wurtzite GaN (No. 186), (Fe_{Ga}–In_{Ga}) defect complex, charge +1, spin 2, about Cs symmetry, nucleus: Ga with 4 N at 1.93 to 1.99 Å, 3.16 Å from the atom with the most spin, mean of 2 alike
functional: DD-PBE0 on HSE06 geometries
e²qQ/h for ⁶⁹Ga: 15.6 MHz
net spin within the atom's Voronoi cell: 0.008 electrons

(110) surface of germanium with every outermost atom terminated by a single hydrogen atom, etch step (*Ge)(*GeH)2Ge• + FNO(g) → (*Ge)(*GeH)2GeF + NO(g) (the dangling bond taking F from FNO), 1.36 nm² surface cell
functional: r²SCAN+rVV10
length of the new germanium–fluorine bond in the reaction product: 1.78 Å

elementary step CH3NCCH2* → CH2CNCH2* + H* on the Al/Cu-terminated η2-CuAl(001) surface, with cell axes ordered b < c < a
functional: RPBE//rev-vdW-DF2
remark: not checked against measurements
ΔEr (each adsorbed species calculated separately): 0.73 eV

reaction Ru(Me-amd)2(CO)2* + H* → Ru(Me-amd)(CO)2* + HMe-amd* on Ru(0001) precovered with 5.0 H per nm², 1.59 nm² cell, HMe-amd: N,N'-dimethylacetamidine, Me-amd: N,N'-dimethylacetamidinate
functional: RPBE//rev-vdW-DF2
remark: the barrier may be far too high, as the path may not begin at the reactant's lowest pose; the saddle has no imaginary mode on a rigid slab; the search may have missed a lower arrangement of the layer; the barrier may be too low, as DFT didn't follow the whole path; DFT didn't follow the whole path
activation energy Ea (reference: reactants adsorbed separately): 0.93 eV

Si(100)-(2×1) slab with one OH at the same end of every dimer in a row and one H at the opposite end, F atom (in a molecule with no bond to the surface; bonded to C; one of 3 alike) of intact adsorbed CF3COOH, adsorption density 0.85 nm⁻²
functional: r²SCAN on r²SCAN+rVV10 geometries
remark: the surface is metastable, as it has a lower form; at best metastable, as a reacted form is lower
atoms-in-molecules (AIM) charge on F in the ground state: -0.66 e
Bader charge of F with the core hole (hole charge included): 0.07 e
Bader electron gain ΔN of the adsorbate in response to core ionization (overestimates the transferred charge): 0.06

Ga-Zn-O in the amorphous phase (Ga:Zn at. ratio 2:1), Ga atom (bonded to 4 O; 3.51 Å from the defect) at an O vacancy (charge 0; the missing O was bonded to 2 Ga and 1 Zn; nearest metals Ga at 1.5 Å, Ga at 1.6 Å, Zn at 3.3 Å, Ga at 3.3 Å and Ga at 3.5 Å)
functional: HSE06 on r²SCAN geometries
remark: such values missed their lab check; a learned potential made the glass
⁷¹Ga QCC (C_Q): 23.9 MHz

Hf0.5Zr0.5O2/SiO2/Si(001), O atom (bonded to 1 Si at 1.61 Å and 1 Zr at 1.98 Å with an angle of 145°; 4.9 Å from the defect's centre; 0.4 Å into the amorphous SiO2 from the SiO2/Hf0.5Zr0.5O2 interface nearest the channel's lower face) at interstitial H (charge -1; 2.2 Å into the amorphous SiO2 from the SiO2/Hf0.5Zr0.5O2 interface nearest the channel's lower face) in a stack
functional: PBEsol ΔSCF on HSE06 geometries
remark: atoms' shifts narrowly missed their lab check; one small model of the interface; without the defect, a final state kept from drawing electrons into an empty level
XPS binding-energy shift of O 1s from the same atom's defect-free value: -0.14 eV
O 1s chemical shift due to initial-state effects, relative to the same atom in the defect-free system: -0.14 eV
final-state contribution to the O 1s core-level shift relative to the same atom without the defect: 0.00 eV

HEtCp molecule adsorbed on the (100) surface of rhodium, EtCpH: 1-ethylcyclopentadiene
functional: rev-vdW-DF2
remark: this method missed its lab check
E_ads (negative if bound): -2.67 eV
ΔE_form (ref. CH4(g) and H2(g)): 4.44 eV